Computed values

crystal; space group; functional; conduction-band effective mass [m₀]
cobalt pyroarsenate (Co2As2O7); No. 2; r²SCAN+U; 0.41
Mg2RhH5; No. 129; r2SCAN; 0.50
Mn2Al4Si5O18; No. 66; r²SCAN+U; 0.57
Al2VBr8; No. 12; r²SCAN+U+rVV10; 14.00